Relaxed structures from a DFT study of Si on C's site near the interface of nitrided SiO2 on the polar faces of 4H-SiC

They can include metastable forms and reference structures, such as a clean host or a free molecule. Learned potentials proposed many of the starting structures, and made any amorphous part.

A periodic cell (C165H6N26O124Si245), relaxed in HSE06:
566
Lattice="10.6704 11.089 0 -11.524 11.089 0 -0.4669 -0.38 26.8402" pbc="T T T"
C 7.558 11.789 0.547
C -3.532 11.788 0.557
C 3.29 7.295 0.702
C 0.207 7.946 0.69
C 1.605 13.149 0.728
C -9.491 13.152 0.713
C 2.868 18.376 0.69
C -0.22 19.031 0.679
C -0.967 2.94 0.805
C -4.756 6.515 0.761
C -1.392 14.027 0.816
C -5.187 17.607 0.76
C 1.219 5.067 0.868
N -2.719 8.784 0.907
N 8.367 8.784 0.893
N -5.683 9.56 0.875
N 5.404 9.566 0.889
N -8.643 10.248 0.945
N -0.551 10.97 0.918
N 10.544 10.969 0.9
N -6.512 12.467 0.932
N 4.58 12.464 0.945
C 0.79 16.147 0.88
N -1.846 5.823 1.025
N 2.451 10.25 0.962
N -4.426 14.697 0.989
N 6.67 14.695 0.989
N -7.326 15.381 0.979
N 3.77 15.371 0.993
N -2.276 16.912 1.025
Si -6.066 7.851 1.296
Si 5.027 7.855 1.302
Si 1.993 8.551 1.346
Si -1.048 9.287 1.312
Si -3.989 10.004 1.269
Si 7.101 10.006 1.266
Si -1.792 12.222 1.325
Si 9.298 12.221 1.305
Si 1.572 19.633 1.324
Si -1.484 20.373 1.29
Si 0.769 3.34 1.419
Si -2.32 4.136 1.445
Si 2.949 5.521 1.435
Si -3.048 7.075 1.418
Si -6.949 10.753 1.361
Si 4.139 10.758 1.383
Si -9.945 11.412 1.355
Si 1.152 11.413 1.376
Si -4.839 12.991 1.363
Si 6.255 12.99 1.364
Si -7.759 13.685 1.359
Si 3.335 13.677 1.381
Si 0.34 14.42 1.44
Si -2.747 15.225 1.448
Si -5.68 15.869 1.447
Si 2.522 16.604 1.438
Si -3.479 18.165 1.414
Si -0.158 6.252 1.479
Si 5.418 15.865 1.451
Si -0.587 17.338 1.477
C -6.101 7.772 3.209
C 4.993 7.774 3.213
C 1.993 8.497 3.241
C -0.969 9.239 3.221
C -3.964 10.027 3.195
C 7.128 10.029 3.194
C -6.943 10.725 3.239
C -9.945 11.467 3.248
C -1.839 12.222 3.225
C 9.244 12.22 3.2
C -7.805 13.692 3.246
C 1.575 19.573 3.212
C -1.409 20.321 3.193
C 0.749 3.347 3.28
C -2.265 4.088 3.309
C 2.884 5.566 3.303
C -0.119 6.291 3.328
C -3.117 7.056 3.291
C 4.142 10.733 3.266
C 1.152 11.468 3.263
C -4.811 12.944 3.251
C 6.281 12.945 3.253
C 3.286 13.679 3.272
C 0.32 14.422 3.304
C -2.692 15.176 3.312
C -5.667 15.92 3.311
C 5.431 15.917 3.314
C 2.458 16.65 3.304
C -0.546 17.376 3.327
C -3.548 18.146 3.287
Si 0.279 1.625 3.842
Si 8.838 10.486 3.843
Si 0.288 20.796 3.827
Si 2.455 3.83 3.911
Si -0.55 4.565 3.926
Si -3.539 5.329 3.932
Si 4.584 6.064 3.914
Si 1.592 6.788 3.917
Si -1.408 7.54 3.913
Si -4.397 8.298 3.869
Si 6.698 8.298 3.869
Si -7.386 9.004 3.862
Si 3.709 9.005 3.875
Si 0.723 9.739 3.883
Si -2.256 10.487 3.853
Si -5.242 11.228 3.883
Si 5.849 11.229 3.888
Si -8.207 11.966 3.85
Si 2.86 11.958 3.903
Si -0.126 12.694 3.895
Si -3.116 13.441 3.899
Si 7.977 13.442 3.894
Si -6.093 14.181 3.901
Si 4.999 14.179 3.907
Si 2.027 14.916 3.921
Si -0.976 15.65 3.931
Si -3.967 16.418 3.928
Si 4.158 17.151 3.914
Si 1.166 17.872 3.911
Si -1.837 18.625 3.908
C 0.265 1.639 5.714
C -8.189 11.974 5.723
C 0.288 20.776 5.701
C 2.449 3.835 5.798
C -0.55 4.576 5.805
C -3.54 5.325 5.81
C 4.581 6.064 5.8
C 1.588 6.792 5.805
C -1.411 7.542 5.797
C -4.401 8.283 5.776
C 6.694 8.283 5.776
C -7.386 9.003 5.774
C 3.711 9.003 5.781
C 0.729 9.736 5.778
C -2.257 10.481 5.757
C 8.835 10.479 5.754
C -5.241 11.224 5.784
C 5.848 11.227 5.788
C 2.863 11.961 5.794
C -0.126 12.696 5.784
C -3.111 13.44 5.789
C 7.978 13.441 5.787
C -6.086 14.186 5.789
C 5.001 14.184 5.793
C 2.02 14.919 5.801
C -0.975 15.658 5.808
C -3.965 16.413 5.805
C 4.154 17.151 5.8
C 1.164 17.873 5.801
C -1.84 18.623 5.794
Si -9.944 11.455 6.114
Si 0.735 3.343 6.405
Si -2.264 4.084 6.41
Si 2.877 5.565 6.42
Si -0.13 6.311 6.413
Si -3.117 7.051 6.422
Si -6.101 7.782 6.421
Si 4.995 7.784 6.422
Si 2.009 8.514 6.426
Si -0.977 9.261 6.413
Si -3.96 9.997 6.407
Si 7.127 9.998 6.41
Si -6.948 10.725 6.41
Si 4.14 10.728 6.416
Si 1.155 11.459 6.401
Si -1.833 12.199 6.396
Si 9.254 12.199 6.39
Si -4.816 12.948 6.419
Si 6.272 12.95 6.419
Si -7.789 13.694 6.406
Si 3.299 13.687 6.413
Si 0.309 14.423 6.411
Si -2.69 15.173 6.408
Si -5.667 15.915 6.423
Si 5.425 15.912 6.425
Si 2.451 16.644 6.417
Si -0.554 17.393 6.412
Si -3.548 18.136 6.42
Si 1.585 19.595 6.419
Si -1.411 20.343 6.407
C 0.715 3.418 8.293
C -2.273 4.093 8.284
C -5.249 4.819 8.313
C 2.881 5.574 8.3
C -0.142 6.341 8.289
C -3.113 7.046 8.315
C -6.096 7.77 8.315
C 4.992 7.779 8.314
C 2.007 8.516 8.324
C -0.97 9.27 8.306
C -3.937 9.989 8.301
C 7.116 9.993 8.307
C -6.879 10.708 8.315
C 4.135 10.726 8.313
Si -9.942 11.444 8.259
C 1.157 11.455 8.28
C -1.831 12.196 8.274
C 9.183 12.215 8.276
C -4.811 12.952 8.31
C 6.246 12.96 8.308
C 3.298 13.685 8.29
C -7.728 13.75 8.291
C 0.307 14.424 8.292
C -2.695 15.178 8.28
C -5.657 15.927 8.31
C 2.459 16.619 8.294
C -0.56 17.395 8.29
C -3.556 18.118 8.312
C 1.601 19.525 8.326
C -1.456 20.297 8.309
Si -1.01 2.844 8.877
Si -3.97 3.593 8.937
Si 1.151 5.145 8.893
Si -1.828 5.81 8.934
Si -4.819 6.541 8.945
Si -2.667 8.771 8.94
Si -5.625 9.483 8.947
Si 5.413 9.495 8.948
Si -0.542 10.989 8.934
Si -3.53 11.718 8.934
Si 7.509 11.732 8.935
Si 4.554 12.454 8.94
Si 1.604 13.167 8.886
Si -1.431 13.928 8.864
Si -4.388 14.684 8.936
Si 3.721 15.399 8.949
Si 0.738 16.18 8.889
Si -2.257 16.891 8.933
Si -5.25 17.637 8.947
Si -3.142 19.829 8.942
Si 2.098 2.315 8.955
Si -7.795 7.229 8.958
Si 3.29 7.287 8.958
Si 0.293 8.039 8.953
Si 2.428 10.238 8.955
Si 10.316 10.923 9.031
Si -6.517 12.456 8.951
Si -7.344 15.451 8.951
Si -0.135 19.105 8.964
Si -8.488 10.067 9.054
C -1.011 2.832 10.726
C 1.617 13.157 10.745
C -1.439 13.926 10.712
C -3.959 3.597 10.832
C 1.164 5.119 10.756
C -1.823 5.801 10.836
C -4.818 6.542 10.841
C -2.676 8.779 10.834
C 5.41 9.484 10.848
C -0.536 10.995 10.838
C -3.534 11.723 10.831
C 7.549 11.726 10.836
C -6.534 12.454 10.848
C 4.56 12.454 10.835
C -9.465 13.198 10.801
C -4.385 14.688 10.832
C 0.74 16.198 10.75
C -2.252 16.891 10.835
C -5.248 17.635 10.843
C -3.117 19.863 10.839
C -0.154 -0.108 10.908
C -7.812 7.257 10.868
C 3.28 7.275 10.865
C 0.28 8.023 10.861
C -5.67 9.48 10.851
C -8.637 10.194 10.936
C 2.421 10.231 10.865
C -7.369 15.427 10.862
C 3.722 15.412 10.857
C -0.146 19.11 10.876
Si 0.304 14.424 11.141
Si 0.725 3.353 11.171
Si -2.232 4.065 11.443
Si -3.104 7.049 11.436
Si -1.814 12.236 11.434
Si -4.822 12.963 11.444
Si 6.265 12.965 11.444
Si -2.657 15.154 11.437
Si -3.536 18.134 11.442
Si -1.409 1.151 11.47
Si -5.232 4.821 11.48
Si 2.846 5.547 11.494
Si -0.123 6.284 11.495
Si -6.107 7.748 11.496
Si 4.985 7.753 11.496
Si -9.106 8.473 11.52
Si 1.984 8.499 11.487
Si -0.977 9.285 11.476
Si -3.969 10 11.458
Si 7.114 10 11.457
Si -6.934 10.722 11.496
Si 4.137 10.727 11.462
Si -9.931 11.482 11.49
Si 1.162 11.486 11.501
Si -7.808 13.705 11.491
Si 3.275 13.688 11.462
Si -5.654 15.915 11.485
Si 2.419 16.621 11.494
Si -0.547 17.364 11.493
Si -1.42 20.356 11.511
C 0.722 3.342 12.89
C 0.307 14.418 12.864
C -3.098 7.063 13.299
C -3.983 10.013 13.343
C 7.106 10.012 13.343
C -1.796 12.263 13.331
C -4.837 12.976 13.314
C 6.251 12.977 13.313
C -3.525 18.147 13.306
C -1.38 1.18 13.361
C -2.199 4.054 13.363
C -5.193 4.833 13.394
C 2.823 5.506 13.432
C -0.131 6.257 13.448
C -6.128 7.721 13.417
C 4.968 7.722 13.417
C -9.13 8.472 13.396
C 1.966 8.487 13.371
C -0.985 9.317 13.384
C -6.949 10.713 13.378
C 4.134 10.713 13.351
C -7.831 13.71 13.393
C 3.258 13.702 13.368
C -2.62 15.14 13.354
C -5.615 15.923 13.399
C 2.396 16.587 13.432
C -0.556 17.338 13.447
C -1.418 20.395 13.411
C -9.931 11.508 13.495
C 1.163 11.508 13.487
Si 0.356 1.845 13.903
Si -2.7 2.366 13.938
Si 2.208 3.742 13.897
Si -0.381 4.39 13.915
Si -3.436 5.338 13.923
Si -7.411 8.98 13.942
Si 3.682 8.984 13.927
Si -2.292 10.559 13.944
Si 5.823 11.254 13.946
Si -0.069 12.93 13.886
Si -3.114 13.449 13.923
Si 1.782 14.823 13.882
Si -0.801 15.469 13.893
Si -3.857 16.421 13.926
Si -1.421 7.589 13.956
Si -4.396 8.267 13.968
Si 6.698 8.265 13.97
Si 8.796 10.557 13.958
Si -5.26 11.254 13.957
Si -8.187 11.981 14.015
Si 2.904 11.979 14.001
Si -6.097 14.22 14.001
Si 4.989 14.219 13.99
Si -1.848 18.666 13.97
Si -6.546 5.962 14.056
Si 4.551 5.962 14.058
Si 1.565 6.737 14.083
Si -10.38 9.741 14.078
Si 0.717 9.746 14.064
Si 1.138 17.813 14.095
C 0.733 3.304 15.198
C 0.306 14.386 15.177
H -4.383 8.264 15.448
H 6.712 8.261 15.45
O -3.14 5.466 15.535
O 3.482 8.943 15.549
O -3.56 16.539 15.538
O -2.727 2.201 15.576
O -7.609 8.932 15.563
O -2.54 10.748 15.578
O 8.534 10.745 15.588
O -7.877 12.064 15.638
O 3.205 12.063 15.624
O -3.126 13.286 15.562
O 4.548 5.672 15.698
N -1.594 7.788 15.668
N -5.213 11.509 15.697
N 5.862 11.506 15.687
O 4.123 16.767 15.695
N -2.016 18.858 15.681
N 0.734 9.434 15.809
N -6.138 14.197 15.761
N 4.937 14.198 15.75
N 0.311 20.511 15.823
N 1.63 6.803 15.862
N 1.204 17.877 15.872
Si -3.592 11.854 16.192
Si 7.48 11.851 16.195
H 0.722 3.273 16.286
Si -8.967 8.431 16.294
Si 2.126 8.445 16.285
Si -6.46 12.56 16.297
Si 4.619 12.561 16.288
H 0.289 14.355 16.265
Si -2.109 6.332 16.428
Si -2.531 17.402 16.438
O -0.739 5.457 16.694
Si -0.618 8.785 16.693
Si -6.51 15.586 16.738
Si 4.584 15.588 16.734
O -1.161 16.528 16.708
Si -1.042 19.858 16.704
Si 0.608 6.267 17.175
Si 0.184 17.342 17.186
O -4.971 5.177 17.708
O -2.874 6.776 17.75
O 0.028 7.693 17.718
O -5.403 16.269 17.716
O -0.396 18.768 17.73
O -8.516 8.427 17.822
O 2.578 8.448 17.813
O -1.313 9.706 17.826
O -3.597 11.966 17.771
O 7.471 11.961 17.772
O -7.599 15.019 17.84
O 3.497 15.026 17.841
O -3.298 17.851 17.756
O -1.743 20.782 17.829
O -6.614 12.609 17.912
O 4.466 12.611 17.903
Si -4.218 6.348 18.522
Si -4.644 17.435 18.53
O 1.153 5.666 18.603
O 0.731 16.742 18.613
O -5.136 7.671 18.696
O 5.968 7.674 18.702
O 0.281 0.658 18.828
O -0.147 11.755 18.835
Si -7.525 13.674 18.755
Si 3.568 13.681 18.754
O -9.006 13.072 18.961
O 2.085 13.085 18.967
Si -1.08 10.481 19.219
Si -1.509 21.565 19.217
O -5.065 10.336 19.305
O 6.027 10.336 19.322
Si -3.899 11.468 19.267
Si 7.192 11.468 19.272
Si -8.633 8.854 19.358
Si 2.462 8.864 19.351
O -9.031 10.419 19.383
O 2.071 10.431 19.385
Si -9.803 11.83 19.569
Si 1.294 11.839 19.575
Si -5.562 8.839 19.734
Si 5.532 8.837 19.741
O -2.523 10.832 19.779
O 8.574 10.839 19.773
O -3.653 5.805 19.927
O -4.081 16.893 19.936
Si 0.68 6.383 20.021
O -7.151 8.779 19.981
O 3.942 8.774 19.977
Si 0.256 17.463 20.028
O -0.955 6.208 20.118
O 1.426 7.844 20.079
O -4.11 12.808 20.138
O 6.985 12.811 20.139
O -1.38 17.295 20.126
O 1.004 18.923 20.091
O -6.905 13.879 20.224
O 4.194 13.882 20.22
O -0.375 9.829 20.564
O -0.805 20.915 20.563
Si -2.29 5.509 20.747
Si -2.716 16.595 20.752
O -2.174 3.882 20.854
O -2.598 14.968 20.855
O -4.88 8.464 21.14
O 6.207 8.458 21.15
O -10.11 11.966 21.167
O 0.99 11.969 21.173
Si -3.181 2.701 21.335
Si -3.607 13.788 21.335
O 1.19 5.676 21.392
O 0.765 16.746 21.394
Si -6.396 13.699 21.742
Si 4.7 13.698 21.739
Si -10.889 10.69 21.829
Si 0.21 10.692 21.831
O -4.977 14.467 21.89
O 6.119 14.467 21.893
O -2.525 6.114 22.217
O -3.482 10.415 22.162
O 7.615 10.412 22.158
O -6.084 12.163 22.172
O 5.012 12.16 22.163
O -2.954 17.199 22.222
O -2.454 1.831 22.494
Si -4.483 9.205 22.501
Si 6.614 9.204 22.505
O -2.883 12.921 22.498
O -0.57 0.058 22.775
O -9.834 9.927 22.795
O 1.26 9.928 22.8
O -0.997 11.151 22.776
O -7.531 14.211 22.752
O 3.564 14.203 22.753
Si 1.293 5.785 22.995
Si -2.553 11.418 23.004
Si 8.543 11.417 23
Si 0.867 16.862 22.996
O -5.764 9.814 23.261
O 5.335 9.817 23.268
O -3.755 8.148 23.432
O 7.347 8.149 23.436
O 1.909 18.004 23.45
O 1.84 4.372 23.521
Si -3.361 6.599 23.489
O 2.338 6.922 23.457
Si -6.233 11.325 23.547
Si 4.861 11.328 23.542
O 1.417 15.455 23.533
Si -3.79 17.687 23.491
O -4.689 5.696 23.683
O -0.091 6.115 23.749
O -5.123 16.791 23.683
O -0.52 17.191 23.744
O -7.791 11.3 23.884
O 3.302 11.305 23.876
Si 3.187 3.667 24.028
Si 2.765 14.748 24.035
Si -9.06 10.36 24.157
Si 2.036 10.364 24.16
O -2.902 11.101 24.57
O 8.187 11.103 24.565
O -6.511 7.313 24.667
O 4.583 7.32 24.68
O 4.194 4.688 24.773
Si -5.801 5.863 24.831
Si 5.29 5.868 24.832
O -2.451 6.54 24.803
Si -8.105 7.521 24.785
Si 2.99 7.529 24.794
O -5.377 11.953 24.791
O 5.713 11.965 24.783
O 3.778 15.767 24.775
O -2.88 17.62 24.805
O -8.541 9.05 24.922
O 2.56 9.059 24.927
Si -0.969 6.051 25.105
O -10.011 11.23 25.122
O 1.089 11.231 25.131
O -8.879 13.634 25.059
O 2.224 13.631 25.072
Si -1.396 17.131 25.101
O -0.05 2.17 25.217
O -0.472 13.257 25.229
O -2.821 2.363 25.357
O -3.243 13.447 25.365
O -1.121 4.473 25.479
Si -3.916 11.949 25.522
Si 7.174 11.956 25.515
O -1.547 15.556 25.484
Si 1.427 1.661 25.677
Si 1.005 12.748 25.691
Si -1.362 2.914 25.83
Si -1.785 13.997 25.84
O 2.546 6.722 26.138
O -0.295 7.142 26.138
O 2.13 17.794 26.126
O -0.717 18.221 26.129
O -4.991 5.879 26.22
O -5.422 16.967 26.22
H 0.794 4.707 26.62
H 0.362 15.771 26.631
